The (110) facet of MoNb [Pm-3m, no. 221] (13.7 Å film) was studied in PBEsol, where its density of states within about 0.2 eV of the Fermi energy equals 0.822 states/eV per atom.
The (100) facet of ordered Sc0.6Al0.4N [C2/m, no. 12] (13.3 Å film) was studied in PBE (remark: doubtful: it includes the strain energy of another functional's geometry), where its γ_surf equals 3.27 J/m^2.
Within PBEsol, a neutral Sr vacancy defect (Vac_Sr) in Ga2Sr [P6/mmm, no. 191] (24-atom cell) is found to have a density of states within about 0.4 eV of the Fermi energy of 0.519 states/eV per atom.
A neutral Si vacancy defect (Vac_Si) in ordered Sn0.5Si0.5O2 [Cmmm, no. 65] (24-atom cell, from the pure elements) was studied in r²SCAN, where its E_form equals 14.21 eV.
Within PBEsol, a (11-20) film of Y2ScAlO6 (about 8 Å thick, with S for the outermost O) is found to have an electron affinity of 4.09 eV.
Within PBE, the (0001) facet of Cr2CN [P-3m1, no. 164] (8.1 Å film) is found to have a mean nearest-neighbour distance of 1.904 Å, a slab thickness between the outermost nuclei of 6.120 Å and a minimum interatomic distance of 1.876 Å.
Within PBEsol, the (010) facet of orthorhombic PbF2 (7.7 Å film) is found to have an electron affinity of 2.26 eV.
Within r²SCAN+rVV10, a freestanding sheet of BiScSb2Se3Te3 [Pm, no. 6] (2 layers) (remark: doubtful) is found to have an ionization potential (IP) of 5.71 eV.
Within HSE06@PBE, a sheet of As2Te3 [C2/m] (4 layers) is found to have an electron affinity of 4.18 eV.
Within PBE, FeZnTe2 [P-3m1, no. 164] is found to have a mean atomic volume of 20.9 Å³ per atom.
Within AM05, the (100) facet of Zn2CdS2Se [Imm2, no. 44] (7.9 Å film) (remark: doubtful: it includes the strain energy of another functional's geometry) is found to have a γ_surf of 0.38 J/m^2.
The (11-20) facet of wurtzite InSb (7.0 Å film) was studied in LDA, where its ionization potential (IP) equals 5.01 eV. When InSb (F-43m) is measured, the ionisation energy is 4.8 eV (sum of gap and electron affinity).
A neutral Ga vacancy defect (Vac_Ga) (site 1 of 2) in ordered Ga0.75Al0.25As [Amm2, no. 38] (32-atom cell, from the pure elements) was studied in LDA (remark: doubtful: it includes the strain energy of another functional's geometry), where its E_form equals 3.61 eV.
A substitutional Au impurity at the Pd site (Au_Pd) (site 2 of 3) in Pd4Y3 [R-3, no. 148] (1 in 16) was studied in r²SCAN, where its a equals 13.24 Å, its unit-cell parameter c equals 5.725 Å, its mean distance between the dopant and its 8 nearest neighbours equals 2.979 Å and its relative change in volume per atom equals 0.596 %.
cristobalite SiO2 [P4_12_12, no. 92] was studied in PBEsol, where its theoretical VBM–CBM gap equals 5.51 eV. In experiments on SiO2 (quartz, P3121), the band gap is 9.0 eV (approximate).
Within PBE, a neutral Mg vacancy defect (Vac_Mg) in Au2MgSiO4 [P-3m1, no. 164] (32-atom cell) (remark: doubtful: the average over energy may be far from the value at the Fermi level itself, and can even change the other way) is found to have a density of states within about 0.4 eV of the Fermi energy of 0.655 states/eV per atom.
Within r²SCAN, the (111) facet of NiSi2 [Fm-3m, no. 225] (6.3 Å film) is found to have a theoretical VBM–CBM gap of 0.00 eV.
The (110) surface of LiF [Fm-3m] (4.3 Å film) was studied in PBEsol, where its ionization potential (IP) equals 6.85 eV. Experiment gives LiF (Fm-3m) an ionisation energy of 12 eV (photoemission threshold, Eg + Ea).
The (110) surface of RhAl3 [P4/mmm] (6.0 Å film) was studied in LDA, where its vacuum work function equals 4.69 eV.
The (0001) facet of MnLi2O2 [P-3m1, no. 164] (10.5 Å film) was studied in SevenNet-l3i5 (machine-learned potential), where its γ_surf equals 0.49 J/m^2.
HfGeSi4N8 [I-4, no. 82] was studied in PBEsol (remark: doubtful), where its ΔH_f equals -1.01 eV per atom.
ordered In0.5Al0.5Sb0.5P0.5 [Cm, no. 8] was studied in PET-OMat-S+D3(BJ) (machine-learned potential), where its compression modulus equals 59 GPa.
Within PBE, GaIn2Sb3 [Pm, no. 6] is found to have a ΔH_f of -0.12 eV per atom.
Within r²SCAN, a substitutional La impurity at the Ba site (La_Ba) in trigonal BaSi2 (1 in 9) (remark: doubtful: it includes the strain energy of another functional's geometry) is found to have a ΔE_sub of -0.38 eV.
Within PBE, the (010) facet of NiCoSi2 [Pmc2_1, no. 26] (23.0 Å film) (remark: doubtful: it includes the strain energy of another functional's geometry) is found to have a γ_surf of 3.10 J/m^2.
SnGeSi4O12 [C2, no. 5] was studied in PBE, where its mean atomic volume equals 14.2 Å³ per atom.
NbSiC2 [P3m1, no. 156] was studied in r²SCAN, where its density of states within about 0.4 eV of the Fermi energy equals 0.310 states/eV per atom.
Within r²SCAN, a freestanding sheet of ordered In0.75Ga0.25Se0.75Te0.125S0.125 is found to have a ΔE_mix vs. isostructural 2D In3GaSe3S and 2D In3GaSe3Te of -1.289 meV atom⁻¹.
Within PBEsol, the (010) surface of SnSi2Ge3 [Imm2] (12.1 Å film, hydrogen-capped) is found to have an electron affinity of 3.63 eV.
orthorhombic NiSi [Pnma, no. 62] was studied in TPSS, where its density of states within about 0.4 eV of the Fermi energy equals 0.264 states/eV per atom.
Within PBE+D3(BJ), a freestanding sheet of ordered ZrSe1.5Te0.5 [Cm, no. 8] (2 layers) (remark: doubtful) is found to have a density of states within about 0.2 eV of the Fermi energy of 0.140 states/eV per atom.
The (11-20) surface of ZrSiC2 [P3m1] (8.2 Å film) was studied in HSE06@PBE (remark: doubtful: the cells may differ in a second way, such as a distortion that only some of them made, so their differences needn't come from the stated change), where its theoretical E_g (direct) equals 1.180 eV.